First-principles data

substitutional OH at the S site in a freestanding GaS monolayer was studied in rev-vdW-DF2 (remark: a lower bound, as the guest's own compounds aren't counted; not checked against measurements), where its neutral formation energy, Ga-rich, with O from O₂ gas and H from H₂ gas equals -1.64 eV and its neutral formation energy, S-rich, with O from O₂ gas and H from H₂ gas equals -0.36 eV.

C on S's site beside C on S's site in the same plane in free-standing monolayer 2H-MoS2 was studied in DFT-HSE06 (remark: a lower bound, as the guest's own compounds aren't counted; not checked against measurements), where its formation energy of the defect in its neutral state, Mo-rich, with C from graphite equals 5.01 eV and its formation energy of the defect in its neutral state, S-rich, with C from graphite equals 7.94 eV.

Within DFT-HSE06, Al on B's site beside a vacancy of N in free-standing monolayer h-BN (remark: a lower bound, as the guest's own compounds aren't counted; not checked against measurements) is found to have a formation energy of the neutral defect under B-rich conditions, with μ_Al referenced to fcc Al of 4.91 eV and a formation energy of the neutral defect under N-rich conditions, with μ_Al referenced to fcc Al of 4.91 eV.

Within DFT-HSE06, free-standing 2H-MoSe₂ monolayer with an adsorbed Hf atom (remark: the same atoms are lower as another defect; not checked against measurements) is found to have a q = 0 formation energy w.r.t. hcp Hf of 4.37 eV.

substitutional defect Mg_W in an unsupported 2H-WS₂ sheet one monolayer thick was studied in rev-vdW-DF2 (remark: not checked against measurements), where its neutral-state formation energy with hcp magnesium and body-centred cubic tungsten as the reference phases equals 3.24 eV.

substitutional defect Ti_W in an unsupported 2H-WSe₂ sheet one monolayer thick was studied in DFT-HSE06 (remark: a lower bound, as the guest's own compounds aren't counted; not checked against measurements), where its uncharged-defect formation energy (W-rich, μ_Ti from bulk hcp Ti) equals -0.68 eV and its uncharged-defect formation energy (Se-rich, μ_Ti from bulk hcp Ti) equals -2.62 eV.

O2 on Te's site in free-standing monolayer 2H-MoTe2 was studied in r²SCAN+rVV10 (remark: a lower bound, as the guest's own compounds aren't counted; not checked against measurements), where its neutral defect formation energy (Mo-rich, O from O₂ gas) equals -2.99 eV and its neutral defect formation energy (Te-rich, O from O₂ gas) equals -2.66 eV.

Sn-site In in free-standing 1T-SnSe₂ single layer was studied in rev-vdW-DF2 (remark: a carrier spreads over the cell; not checked against measurements), where its neutral-defect formation energy with μ_In from solid In and μ_Sn from α-Sn equals 0.47 eV.

Within r²SCAN+rVV10, Zn_Ga defect in a free-standing GaSe monolayer (remark: a lower bound, as the guest's own compounds aren't counted; not checked against measurements) is found to have an uncharged-defect formation energy (Ga-rich, μ_Zn from bulk hcp Zn) of 0.94 eV and an uncharged-defect formation energy (Se-rich, μ_Zn from bulk hcp Zn) of -0.32 eV.

a vacancy of In in free-standing monolayer InSe was studied in DFT-HSE06 (remark: not checked against measurements), where its E_f(q = 0), referenced to bulk In equals 3.07 eV, its neutral-state formation energy at the In-rich chemical potential limit equals 3.07 eV and its neutral-state formation energy at the Se-rich chemical potential limit equals 1.78 eV.

Within r²SCAN+rVV10, Pt-site Ni in free-standing 1T-PtS₂ single layer (remark: a lower bound, as the guest's own compounds aren't counted; not checked against measurements) is found to have a formation energy of the neutral defect under Pt-rich conditions, with μ_Ni referenced to fcc Ni of 0.47 eV and a formation energy of the neutral defect under S-rich conditions, with μ_Ni referenced to fcc Ni of -0.64 eV.

Within r²SCAN+rVV10, O on an outer site of N in free-standing monolayer MoSi2N4 (remark: depends on the cell's size; not checked against measurements) is found to have a formation energy when neutral (from O2 gas and N2 gas) of 0.21 eV.

Within r²SCAN+rVV10, Sn-site B in free-standing 1T-SnS₂ single layer (remark: not checked against measurements) is found to have a formation energy when neutral (from α-B and α-Sn) of 2.52 eV.

Within DFT-HSE06, single O adatom on a freestanding 1T-PtSe₂ monolayer (remark: a hybrid suits the metal reservoir poorly; not checked against measurements) is found to have a formation enthalpy of the neutral defect with respect to O₂(g) of -0.28 eV.

Within r²SCAN+rVV10, O on S's site in free-standing monolayer GeS (puckered) (remark: a lower bound, as the guest's own compounds aren't counted; not checked against measurements) is found to have a neutral defect formation energy (Ge-rich, O from O₂ gas) of -1.82 eV and a neutral defect formation energy (S-rich, O from O₂ gas) of -1.50 eV.

Se-site Te in free-standing 1T-HfSe₂ single layer was studied in rev-vdW-DF2 (remark: not checked against measurements), where its formation energy of the neutral defect relative to solid Te and solid Se equals 0.84 eV.